DFT results

zincblende AlAs [No. 216], silicon at the arsenic position (Si_{As}), q = -1, without phonon-carrier scattering; HSE06 (partly with r2SCAN force constants) + T-matrix and Boltzmann transport (remark: the same calculation in r2SCAN missed its lab check on dopants that give free carriers; the defect's scattering is probably a little low); defect concentration for a 10% reduction in lattice thermal conductivity at 300 K: 1.5e+19 per cm³; defect concentration for a 50% reduction in lattice thermal conductivity at 300 K: 2.3e+20 per cm³
4H-SiC, Si vacancy, 4H phase, defect on the Si h site, charge state +2, without free-carrier scattering, orientationally averaged; HSE06 (partly with r2SCAN force constants) + T-matrix and Boltzmann transport (remark: the same calculation in r2SCAN missed its lab check on dopants that give free carriers; the defect's scattering is probably a little low; the change in the bonds probably reaches beyond the atoms calculated; from a small supercell, whose images affect the defect strongly; a lower structure may have been missed; this charge state may not be the stable one); defect concentration for a 10% reduction in lattice thermal conductivity at 300 K: 2e+18 per cm³; defect concentration for a 50% reduction in lattice thermal conductivity at 300 K: 2.7e+19 per cm³
wurtzite AlN, arsenic at the nitrogen position (As_{N}), orientation-averaged, defect charge +2, spin moment 2 μB, neglecting scattering by free electrons and holes; r2SCAN + T-matrix and Boltzmann transport (remark: this method missed its lab check on dopants that give free carriers; the defect's scattering is probably a little low; leaves out scattering by the defect's spin or reorientation; rough, as its electronic state depends on the k-points); defect concentration for a 10% reduction in lattice thermal conductivity at 300 K: 1.2e+18 per cm³; defect concentration for a 50% reduction in lattice thermal conductivity at 300 K: 2.2e+19 per cm³
zincblende BN, antimony at the boron position (Sb_{B}), charge state q = 0; r2SCAN + T-matrix and Boltzmann transport (remark: this method missed its lab check); defect concentration for a 10% reduction in lattice thermal conductivity at 300 K: 1.4e+18 per cm³; defect concentration for a 50% reduction in lattice thermal conductivity at 300 K: 2.4e+19 per cm³
C [Fd-3m], Ca on C's site, charge -2, no free-carrier scattering; HSE06 (partly with r2SCAN force constants) + T-matrix and Boltzmann transport (remark: the same calculation in r2SCAN missed its lab check on dopants that give free carriers; from a small supercell, whose images affect the defect strongly); defect concentration for a 10% reduction in lattice thermal conductivity at 300 K: 1.5e+18 per cm³; defect concentration for a 50% reduction in lattice thermal conductivity at 300 K: 1.8e+19 per cm³
wurtzite GaN [No. 186], magnesium at the gallium position (Mg_{Ga}), -1 charge state, excluding phonon scattering by free carriers, isotropic average; PBEsol (partly with r2SCAN force constants) + T-matrix and Boltzmann transport (remark: the same calculation in r2SCAN missed its lab check on dopants that give free carriers; the defect's scattering is probably a little low); defect concentration for a 10% reduction in lattice thermal conductivity at 300 K: 1.8e+19 per cm³; defect concentration for a 50% reduction in lattice thermal conductivity at 300 K: 3.2e+20 per cm³
diamond-cubic Ge [Fd-3m], interstitial Fe, charge +1, 3 unpaired electrons, no free-carrier scattering; r2SCAN + T-matrix and Boltzmann transport (remark: this method missed its lab check on dopants that give free carriers; leaves out scattering by the defect's spin or reorientation; rough, as its electronic state depends on the k-points; rough, as an atom is too loosely held to be harmonic); defect concentration for a 10% reduction in lattice thermal conductivity at 300 K: 6e+18 per cm³; defect concentration for a 50% reduction in lattice thermal conductivity at 300 K: 1.3e+20 per cm³
cubic BAs, phosphorus at the arsenic position (P_{As}), charge state q = 0; HSE06 (partly with r2SCAN force constants) + T-matrix and Boltzmann transport (remark: the same calculation in r2SCAN missed its lab check); defect concentration for a 10% reduction in lattice thermal conductivity at 300 K: 9.5e+17 per cm³; defect concentration for a 50% reduction in lattice thermal conductivity at 300 K: 1.1e+19 per cm³
zincblende GaP [No. 216], nitrogen at the phosphorus position (N_{P}), charge state q = 0; HSE06 (partly with r2SCAN force constants) + T-matrix and Boltzmann transport (remark: the same calculation in r2SCAN missed its lab check); defect concentration for a 10% reduction in lattice thermal conductivity at 300 K: 2.8e+19 per cm³; defect concentration for a 50% reduction in lattice thermal conductivity at 300 K: 4.1e+20 per cm³
rutile SnO2 [No. 136], zirconium at the tin position (Zr_{Sn}), neutral charge state, isotropic average; HSE06 (partly with r2SCAN force constants) + T-matrix and Boltzmann transport (remark: the same calculation in r2SCAN missed its lab check); defect concentration for a 10% reduction in lattice thermal conductivity at 300 K: 1.8e+20 per cm³
zincblende Ge0.5Si0.5 [No. 216], tungsten in an interstitial position (W_{i}), ordered model, charge q = 0; HSE06 (partly with r2SCAN force constants) + T-matrix and Boltzmann transport (remark: the same calculation in r2SCAN missed its lab check; from a small supercell, whose images affect the defect strongly; the real, disordered material conducts heat much less well); defect concentration for a 10% reduction in lattice thermal conductivity at 300 K: 1.6e+18 per cm³; defect concentration for a 50% reduction in lattice thermal conductivity at 300 K: 2.2e+19 per cm³
β-Si3N4, lanthanum at the silicon position (La_{Si}), charge state -1, off-site La (interstitial–vacancy-like), free-carrier scattering neglected, directionally averaged; PBEsol (partly with r2SCAN force constants) + T-matrix and Boltzmann transport (remark: the same calculation in r2SCAN missed its lab check on dopants that give free carriers; the defect's scattering is probably a little low; this method makes the pure crystal's conductivity far too high; a defect's relative effect may be much too large); defect concentration for a 10% reduction in lattice thermal conductivity at 300 K: 2.4e+18 per cm³; defect concentration for a 50% reduction in lattice thermal conductivity at 300 K: 3.1e+19 per cm³